crystal & system & functional & remark & adsorbate-induced vacuum level shift relative to the adsorbate-free surface [eV] \\
\hline
p(2×2) asymmetric-dimer reconstruction of clean Si(100) & intact adsorbed PCl3, coverage 0.85 per nm² & r2SCAN on r2SCAN+rVV10 geometries & at best metastable, as a reacted form is lower & -0.55 \\
amorphous Al2O3 with 7.2 F per nm² & intact adsorbed CHF3, coverage 0.90 per nm² & r2SCAN on r2SCAN+rVV10 geometries & one small patch, and a learned potential made the glass; the surface is metastable, as it has a lower form & -0.30 \\
low-cristobalite SiO2 (101) facet terminated by single silanols at 4.9/nm² & adsorbed product of the step O-H* + VO(OiPr)3 → O-VO(OiPr)2* + iPrOH, coverage 0.61 per nm² & r2SCAN on r2SCAN+rVV10 geometries & the product may have lower forms & -0.56 \\
bare m-HfO2(-111) surface & reacted ClF3 (split into ClF (on O) and 2 × F (on Hf)), coverage 0.76 per nm² & r2SCAN on r2SCAN+rVV10 geometries & other products may be lower & -0.05 \\